Formula & Symmetry & System & Method & Result \\
\hline
Cd3HgZn2Te6 & Pm & P substituting for Te (next to 1 Cd and 3 Zn), 1 in 12 & r²SCAN & cell parameter a 7.773 Å; b-axis length 4.446 Å; unit cell dimension c 11.05 Å; mean dopant-site bond length (CN = 4) 2.389 Å; volume change per atom -3.255 % \\
CrAsSe & Pca2$_{1}$ & - & GGA-PBEsol & cell parameter a 6.019 Å; b-axis length 6.041 Å; unit cell dimension c 6.013 Å \\
YScAgCu & F$\bar{4}$3m & - & r²SCAN & cell parameter a 6.894 Å; ρ 6.188 g/cm³; average distance from each atom to its closest neighbor 2.985 Å; shortest interatomic distance 2.985 Å \\
Ti$_{2}$FeCoSb$_{2}$ & R3m & - & GGA-PBEsol & cell parameter a 4.122 Å; unit cell dimension c 20.34 Å; ρ 7.559 g/cm³; average distance from each atom to its closest neighbor 2.521 Å; shortest interatomic distance 2.518 Å \\
HfCrP & Pnma & - & GGA-PBEsol & cell parameter a 6.301 Å; b-axis length 3.578 Å; unit cell dimension c 7.463 Å; ρ 10.32 g/cm³; average distance from each atom to its closest neighbor 2.445 Å; shortest interatomic distance 2.361 Å \\
NaSrCuF$_{6}$ & P312 & - & r²SCAN & cell parameter a 5.435 Å; unit cell dimension c 5.066 Å \\
KOsOCl$_{4}$ & - & isolated sheet & r²SCAN & cell parameter a 3.691 Å; b-axis length 7.281 Å; separation of the outermost nuclei along the surface normal 3.321 Å \\
Mg2GeO4 & Fd-3m & Te substituting for Mg, 1 in 16 & HSE & cell parameter a 8.352 Å; mean dopant-site bond length (CN = 6) 2.295 Å; volume change per atom 3.801 % \\
Ga$_{2}$Te$_{5}$ & C2/m & - & r²SCAN+D3(BJ) & cell parameter a 13.38 Å; b-axis length 4.172 Å; unit cell dimension c 9.969 Å \\
Sr$_{2}$PtH$_{4}$ & I4/mmm & Rh$_{\mathrm{Pt}}$ center, 1 in 5 & r²SCAN & cell parameter a 3.819 Å; unit cell dimension c 14.15 Å; mean dopant-site bond length (CN = 2) 1.677 Å; volume change per atom 0.456 % \\
BaMnGa$_{2}$Ge & P2/m & Cd$_{\mathrm{Ga}}$ center, 1 in 12 & r²SCAN & cell parameter a 4.635 Å; b-axis length 4.741 Å; unit cell dimension c 4.805 Å; mean dopant-site bond length (CN = 2) 2.570 Å; volume change per atom 1.480 % \\
Ta$_{2}$PtAl$_{3}$ & R$\bar{3}$m & - & r²SCAN & cell parameter a 5.148 Å; unit cell dimension c 12.11 Å \\